DFT results

| crystal | functional | remark | result |
|---|---|---|---|
| lone Ni atom adsorbed on Cu(100) with both in-plane lattice constants expanded by 3% | transition-state theory on PBEsol with r²SCAN+rVV10's prefactor | not checked against measurements; the prefactor is assumed, and may be tenfold off | rate per path of exchange with a surface atom (25 °C) 130000 s⁻¹; rate per path of exchange with a surface atom (100 °C) 4.3e+06 s⁻¹; rate per path of exchange with a surface atom (250 °C) 2.3e+08 s⁻¹; rate per path of exchange with a surface atom (400 °C) 2.1e+09 s⁻¹ |
| single Mo adatom on the Al_0.75Si_0.25 top layer of Al(111) | transition-state theory on RPBE with r²SCAN+rVV10's prefactor | not checked against measurements; the adatom is metastable, as it's lower once it enters or rearranges the surface; the added element's arrangement is assumed; the prefactor is assumed, and may be tenfold off; only a scale, as the barrier is under 3 kT | rate per path of exchange with a surface atom (250 °C) 1.2e+12 s⁻¹; rate per path of exchange with a surface atom (400 °C) 1.9e+12 s⁻¹ |